First-principles data

Within GGA-PBEsol, the (010) surface of Mg2SiO4 (No. 55) (slab thickness = 8.8 Å) is found to have a computed Eg (direct) of 3.622 eV. Measurements on bulk Mg2SiO4 (forsterite, olivine, Pnma) find a band gap of 8.8 eV (approximate).

Within r²SCAN, Mg substituting for Sn in Si2GeSn (P3m1) (11.1% Mg) is found to have a lattice parameter along the a axis of 4.039 Å, a c-axis length of 6.809 Å, a ⟨dNN⟩ (dopant site, 4-fold coordination) of 2.566 Å and a relative variation of the volume per atom of -0.496 %.